{"compound": "cubic MgCd3Se4", "space_group": "No. 215", "method": "r²SCAN+rVV10 and r²SCAN", "remark": "signs depend on the cell's orientation", "piezoelectric charge coefficient d14 [pC/N]": 10.2}
{"compound": "trigonal Na2UF6", "space_group": "No. 150", "method": "r²SCAN+U", "remark": "has imaginary modes; without LO-TO splitting", "ω_max(Γ) [1/cm]": 470}
{"compound": "monoclinic Ir4Si5", "space_group": "No. 11", "method": "r²SCAN + spin-orbit coupling", "remark": "The undoped crystal's own electrons and holes change the coefficient by 10 μV/K or more up to 10²¹ per cm³ at 300 K, up to 10²¹ at 600 K and up to 10²¹ at 900 K, and the second set's often at heavier doping and lower temperature too. Those values, of which some even have their sign reversed, hang on the overlap, and on giving electrons and holes the same relaxation time. HSE06 gives these bands no gap", "σ/τ (undoped, 300 K) [×10¹⁸ per Ω m s]": 240, "σ/τ (undoped, 600 K) [×10¹⁸ per Ω m s]": 240, "σ/τ (undoped, 900 K) [×10¹⁸ per Ω m s]": 240}
{"compound": "monoclinic Cu2CdGeSe2S2", "space_group": "No. 5", "system": "holes", "method": "r²SCAN + spin-orbit coupling", "remark": "The undoped crystal's own electrons and holes change the coefficient by 10 μV/K or more up to 10¹⁸ per cm³ at 600 K and up to 10¹⁹ at 900 K, and the second set's often at heavier doping and lower temperature too. Those values, of which some even have their sign reversed, hang on the gap, and on giving electrons and holes the same relaxation time. r2SCAN usually makes a gap too narrow. HSE06 gives these bands a gap of 1.18 eV", "Seebeck coefficient α for a doping density of 1e+18/cm³ at 600 K [μV K⁻¹]": 271, "Seebeck coefficient α for a doping density of 1e+19/cm³ at 600 K [μV K⁻¹]": 479, "Seebeck coefficient α for a doping density of 1e+20/cm³ at 600 K [μV K⁻¹]": 294, "Seebeck coefficient α for a doping density of 1e+21/cm³ at 600 K [μV K⁻¹]": 129}
{"compound": "orthorhombic Ba4SrS5", "space_group": "No. 71", "method": "r²SCAN+rVV10", "calculated minimum direct band gap [eV]": 2.61}
{"compound": "hexagonal ZnIn2S4", "space_group": "No. 164", "method": "r²SCAN + spin-orbit coupling", "remark": "The undoped crystal's own electrons and holes change the coefficient by 10 μV/K or more up to 10¹⁹ per cm³ at 600 K and up to 10²⁰ at 900 K, and the second set's often at heavier doping and lower temperature too. Those values, of which some even have their sign reversed, hang on the gap, and on giving electrons and holes the same relaxation time. r2SCAN usually makes a gap too narrow. HSE06 gives these bands a gap of 1.00 eV", "intrinsic electrical conductivity in the a direction divided by the relaxation time at 300 K [×10¹⁸ per Ω m s]": 0.00016, "intrinsic electrical conductivity in the a direction divided by the relaxation time at 600 K [×10¹⁸ per Ω m s]": 0.061, "intrinsic electrical conductivity in the a direction divided by the relaxation time at 900 K [×10¹⁸ per Ω m s]": 0.51}
{"compound": "monoclinic ScSi4B18C", "space_group": "No. 12", "system": "evaluated at temperature T = 600 K", "method": "r2SCAN", "frequency below which phonons contribute 50% of κL [1/cm]": 130, "frequency below which phonons contribute 90% of κL [1/cm]": 415}
{"compound": "orthorhombic MgTiN2", "space_group": "No. 62", "system": "evaluated at temperature T = 300 K", "method": "r2SCAN", "median mean free path of heat carriers [nm]": 87, "median group velocity vg of the heat carriers [km/s]": 4.9, "median lifetime of heat-carrying phonons [ps]": 19}
{"compound": "tetragonal Zr2Cd", "space_group": "No. 139", "method": "r2SCAN", "resistivity temperature coefficient α at 300 K [% per K]": 0.35, "77 K resistivity [micro-ohm cm]": 6.9, "lowest 8 nm nanowire resistivity among the three axes at 300 K [micro-ohm cm]": 49, "current-weighted MFP at 300 K [nm]": 4.6, "Drude scattering time τ at 300 K [fs]": 7.2, "carrier thermal conductivity at 300 K according to the Wiedemann–Franz law [W m⁻¹ K⁻¹]": 19}
{"compound": "NbO2F", "space_group": "Ima2", "method": "HSE06", "electronic contribution to the dielectric constant": 3.90, "index of refraction (n)": 1.98, "double refraction": 0.306, "sub-gap reflectivity R": 0.107, "high-frequency polarizability α∞ [Å³ per formula unit]": 7.03}
{"compound": "CoAsS", "space_group": "Pmn21", "method": "HSE06 + spin-orbit coupling", "undoped Seebeck coefficient α at 600 K (scattering rate ∝ DOS) [μV K⁻¹]": 488, "undoped Seebeck coefficient α at 900 K (scattering rate ∝ DOS) [μV K⁻¹]": 392}
{"compound": "orthorhombic YNiGa4", "space_group": "No. 63", "method": "r2SCAN", "mean vibrational wavenumber of the Y sublattice [1/cm]": 136, "mean vibrational wavenumber of the Ni sublattice [1/cm]": 195, "mean vibrational wavenumber of the Ga sublattice [1/cm]": 143}
{"compound": "AgAlSe2", "space_group": "P-4m2", "system": "holes", "method": "HSE06 + spin-orbit coupling", "Seebeck coefficient α for a doping density of 1e+18/cm³ at 900 K [μV K⁻¹]": 776, "Seebeck coefficient α for a doping density of 1e+19/cm³ at 900 K [μV K⁻¹]": 577, "Seebeck coefficient α for a doping density of 1e+20/cm³ at 900 K [μV K⁻¹]": 382, "Seebeck coefficient α for a doping density of 1e+21/cm³ at 900 K [μV K⁻¹]": 196}
{"compound": "beta-CoSO4", "method": "HSE06", "electronic contribution to the dielectric constant": 2.88, "index of refraction (n)": 1.70, "double refraction": 0.015, "sub-gap reflectivity R": 0.067, "high-frequency polarizability α∞ [Å³ per formula unit]": 6.31}
{"compound": "monoclinic Cd5ZnO6", "space_group": "No. 12", "system": "holes", "method": "r²SCAN + spin-orbit coupling", "remark": "The undoped crystal's own electrons and holes change the coefficient by 10 μV/K or more up to 10¹⁹ per cm³ at 300 K, up to 10²⁰ at 600 K and up to 10²⁰ at 900 K, and the second set's often at heavier doping and lower temperature too. Those values, of which some even have their sign reversed, hang on the gap, and on giving electrons and holes the same relaxation time. r2SCAN usually makes a gap too narrow. HSE06 gives these bands a gap of 1.02 eV", "Seebeck coefficient α for a doping density of 1e+18/cm³ at 900 K [μV K⁻¹]": -58, "Seebeck coefficient α for a doping density of 1e+19/cm³ at 900 K [μV K⁻¹]": -40, "Seebeck coefficient α for a doping density of 1e+20/cm³ at 900 K [μV K⁻¹]": 177, "Seebeck coefficient α for a doping density of 1e+21/cm³ at 900 K [μV K⁻¹]": 265}
{"compound": "hexagonal BaCu(CO3)F2", "space_group": "No. 176", "method": "r²SCAN and HSE06", "frequency of the most intense IR-active phonon [1/cm]": 1421, "integrated molar absorption coefficient of the strongest IR band [km/mol]": 3426, "summed IR intensity ΣI_IR [km/mol]": 4845, "largest ωLO among the polar modes [1/cm]": 1524}
{"compound": "margarite (CaAl4Si2O10(OH)2)", "system": "holes", "method": "HSE06 + spin-orbit coupling", "remark": "The holes are so heavy that they may hop rather than move in bands, which the calculation assumes", "Seebeck coefficient α for a doping density of 1e+18/cm³ at 300 K [μV K⁻¹]": 780, "Seebeck coefficient α for a doping density of 1e+19/cm³ at 300 K [μV K⁻¹]": 582, "Seebeck coefficient α for a doping density of 1e+20/cm³ at 300 K [μV K⁻¹]": 383, "Seebeck coefficient α for a doping density of 1e+21/cm³ at 300 K [μV K⁻¹]": 182}
{"compound": "monoclinic Ba3Sc2Ge4O14", "space_group": "No. 5", "method": "HSE06", "electronic contribution to the dielectric constant": 3.23, "index of refraction (n)": 1.80, "double refraction": 0.033, "sub-gap reflectivity R": 0.081, "high-frequency polarizability α∞ [Å³ per formula unit]": 34.8}
{"compound": "low-BaSi2O5", "method": "r2SCAN", "pressure derivative of the highest mode frequency [cm-1/GPa]": 5.7, "mode gamma of the highest-energy phonon": 0.28, "minimum mode Grüneisen parameter γ_min (ω ≥ 50 cm-1)": -0.2, "modulus of volume elasticity [GPa]": 57}
{"compound": "trigonal CuCoGaF6", "space_group": "No. 163", "system": "evaluated at temperature T = 300 K", "method": "r²SCAN+U", "κL along a [W m⁻¹ K⁻¹]": 1.8, "b-axis lattice thermal conductivity [W m⁻¹ K⁻¹]": 1.8, "c-axis lattice thermal conductivity [W m⁻¹ K⁻¹]": 0.83}
{"compound": "monoclinic MgMo2O7", "space_group": "No. 14", "system": "electrons in the conduction band", "method": "r²SCAN + spin-orbit coupling", "Seebeck coefficient α for a doping density of 1e+18/cm³ at 600 K [μV K⁻¹]": -769, "Seebeck coefficient α for a doping density of 1e+19/cm³ at 600 K [μV K⁻¹]": -571, "Seebeck coefficient α for a doping density of 1e+20/cm³ at 600 K [μV K⁻¹]": -372, "Seebeck coefficient α for a doping density of 1e+21/cm³ at 600 K [μV K⁻¹]": -176}
{"compound": "cubic Ru2ZrGe", "space_group": "No. 225", "system": "evaluated at temperature T = 300 K", "method": "r2SCAN", "phononic part of the thermal conductivity [W m⁻¹ K⁻¹]": 18, "κL (isotopically pure) [W m⁻¹ K⁻¹]": 23, "lattice thermal conductivity at a crystallite size of 100 nm [W m⁻¹ K⁻¹]": 13, "lattice component of thermal diffusivity [mm²/s]": 7.2, "CV [MJ/(m³ K)]": 2.55, "mode-heat-capacity-weighted average anharmonic linewidth as a percentage of frequency": 0.36}
{"compound": "CaMg2Sb2", "space_group": "P-3m1", "system": "at 600 K", "method": "r²SCAN+rVV10", "phononic part of the thermal conductivity [W m⁻¹ K⁻¹]": 2.8, "κL (isotopically pure) [W m⁻¹ K⁻¹]": 2.8, "lattice thermal conductivity at a crystallite size of 100 nm [W m⁻¹ K⁻¹]": 2.0, "lattice component of thermal diffusivity [mm²/s]": 1.9, "CV [MJ/(m³ K)]": 1.45, "mode-heat-capacity-weighted average anharmonic linewidth as a percentage of frequency": 3.3}
{"compound": "rhombohedral Sc3RhO6", "space_group": "No. 148", "method": "r2SCAN", "ΔEf [eV atom⁻¹]": -3.11}
{"compound": "hexagonal AuAlS2", "space_group": "No. 194", "system": "electrons in the conduction band", "method": "r²SCAN + spin-orbit coupling", "Seebeck coefficient α for a doping density of 1e+18/cm³ at 300 K [μV K⁻¹]": -438, "Seebeck coefficient α for a doping density of 1e+19/cm³ at 300 K [μV K⁻¹]": -245, "Seebeck coefficient α for a doping density of 1e+20/cm³ at 300 K [μV K⁻¹]": -87, "Seebeck coefficient α for a doping density of 1e+21/cm³ at 300 K [μV K⁻¹]": -20}
{"compound": "tetragonal Cd2SeS", "space_group": "No. 122", "method": "r²SCAN + spin-orbit coupling", "Seebeck coefficient along a at zero doping and T = 900 K [μV K⁻¹]": -502, "Sc (undoped, 900 K) [μV K⁻¹]": -496}
{"compound": "rhombohedral Ca4CoO6", "space_group": "No. 167", "method": "r²SCAN+U", "V/N [Å³/atom]": 12.1}
{"compound": "orthorhombic Hf2ZrN", "space_group": "No. 65", "method": "PBEsol + spin-orbit coupling", "electron-phonon coupling strength": 0.25, "percentage of the electron-phonon coupling constant λ from the three lowest branches [%]": 33, "superconducting transition temperature [K]": 0.00, "Tc (anisotropic) [K]": 0.00, "phonon-enhanced Sommerfeld coefficient [mJ/(K² mol of formula units)]": 4.5, "total DOS at the Fermi level (both spins) [per eV per atom]": 0.38}
{"compound": "monoclinic Y7ScO12", "space_group": "No. 15", "method": "r2SCAN", "average linear thermal expansion coefficient at 300 K [×10⁻⁶ K⁻¹]": 6.9, "mean CLTE, 300 K to 1000 K [×10⁻⁶ K⁻¹]": 8.1, "direction-averaged linear thermal expansivity at 300 K from a full quasi-harmonic calculation [×10⁻⁶ K⁻¹]": 7.1, "average Gruneisen parameter at 300 K": 1.34, "isochoric temperature derivative of pressure at 300 K [MPa/K]": 3.1, "ZPE-induced relative change in equilibrium volume [% of volume]": 0.64}
{"compound": "rhombohedral Ca4NiO6", "space_group": "No. 167", "method": "r²SCAN+U", "Ca c-axis RMS displacement at 298 K [angstrom]": 0.074, "rms thermal displacement of Ca atoms normal to the c axis at 298 K [angstrom]": 0.077, "Ni c-axis RMS displacement at 298 K [angstrom]": 0.054, "rms thermal displacement of Ni atoms normal to the c axis at 298 K [angstrom]": 0.056, "O c-axis RMS displacement at 298 K [angstrom]": 0.074, "rms thermal displacement of O atoms normal to the c axis at 298 K [angstrom]": 0.079}
{"compound": "orthorhombic HgZnS2", "space_group": "No. 31", "method": "r2SCAN", "mean polar LO phonon energy [meV]": 27}
{"compound": "Ag2IF·H2O", "space_group": "P21", "method": "r²SCAN+rVV10 and r²SCAN", "remark": "signs depend on the cell's orientation", "piezoelectric tensor component e34 [C/m²]": 0.05, "piezoelectric tensor component e36 [C/m²]": 0.05}